Computed values

Compound, Symmetry, System, Method, Remark, Result
IrPt7Si8, Pm, -1.5% biaxial strain in the (100) plane, r2SCAN, -, lattice constant a 5.645 Å; unit-cell edge length b 7.089 Å; unit-cell parameter c 5.882 Å; mass per unit volume 12.58 g/cm3; mean NN distance 2.409 Å; shortest Pt–X distance (X in the first shell) 2.408 Å
SnMoS2Se2, P3m1, "+1.6% biaxial strain in the (0001) plane, other dimensions held", PBE+D3(BJ), -, mean NN distance 2.569 Å; shortest Sn–X distance (X in the first shell) 2.587 Å; longest Sn–neighbour distance in the first coordination sphere 2.693 Å
Nb2Ti3N5, Immm, on the lattice of Hf2Ti3N5, PBE, -, mean density of states in a window of roughly ±0.2 eV centred on E_F 0.493 states/eV per atom
Hf3GeO8, Cmmm, -, PBE, -, E_form -2.74 eV atom⁻¹
ordered CsNiCl1.5I1.5, Cm, spins alternating (001) planes, r2SCAN, doubtful: it includes the strain energy of another functional's geometry, total energy relative to the FM-initialised calculation -6.20 meV per Ni atom
Be3ZnO4, Amm2, -, PBEsol, doubtful: it includes the strain energy of another functional's geometry, E_form -2.37 eV atom⁻¹
ordered Ge0.5Si0.5O2, C2, -1.6% biaxial strain in the (001) plane, LDA, -, m_e* 0.54 m0
NaAu2Cu2P4, P-3m1, -, PET-OMat-S (machine-learned potential), -, average volume per atom 19.5 Å^3/atom
TiMo2N3, P-6m2, -, PBE, -, mean density of states in a window of roughly ±0.4 eV centred on E_F 0.444 states/eV per atom
ordered Zr0.5Ti0.5O2, Cmmm, -, rigid-ion Morse (force field), -, average volume per atom 11.6 Å^3/atom
FeCoB2, Pmn2_1, -, PBEsol, -, longest B–neighbour distance in the first coordination sphere 1.812 Å
GeS2, -, "atomically thin sheet, +3% uniaxial strain in its plane, at right angles to a shortest lattice vector", WC, -, valence band maximum below the vacuum level 5.58 eV